TPSS gives the (100) face of Cd$_{2}$ZnSe$_{3}$ (No. 119) (6.4 Å slab) a CBM depth below vacuum of 3.96 eV.

HSE06@PBE predicts that a 2D form of WMoO$_{6}$ (No. 31) (layer count 1) (remark: doubtful) has a CBM depth below vacuum of 6.43 eV.

PBE+D3(BJ) gives a 2D form of As$_{2}$Si$_{3}$O$_{9}$ (No. 176) (2L) a CBM depth below vacuum of 1.50 eV.

LDA predicts that the (111) face of fluorite-type PbF$_{2}$ (13.8 Å slab) has a CBM depth below vacuum of 2.97 eV.

PBE0@PBE gives a 2D form of GaS (No. 160) (4L) a CBM depth below vacuum of 3.42 eV.

HSE06@PBE predicts that the (001) face of cristobalite-type GeO$_{2}$ (No. 92) (7.3 Å slab) has a CBM depth below vacuum of 5.62 eV.

HSE06@PBE predicts that the (11-20) surface of GaAlP2 (P3m1) (7.7 Å film) has a CBM depth below vacuum of 3.65 eV.

PBE+D3(BJ) gives a 2D form of TlGaSSe (remark: doubtful) a CBM depth below vacuum of 4.76 eV.

LDA gives a sheet of Sn3GeO4 (P21) (2 layers) (remark: doubtful) a CBM depth below vacuum of 3.17 eV.

HSE06 predicts that a film with its surfaces parallel to the (0001) planes of Ba$_{3}$GaN$_{3}$ (~8 Å thick, indexed on the ordered crystal's axes, outermost Ga replaced by In) has a CBM depth below vacuum of 2.09 eV.

rSCAN gives a (010) film of PbTe (about 8 Å thick, with Se for the outermost Te) a CBM depth below vacuum of 4.10 eV.

RPBE gives the (110) face of zircon-type ScPO$_{4}$ (No. 141) (9.3 Å slab) a CBM depth below vacuum of 3.42 eV.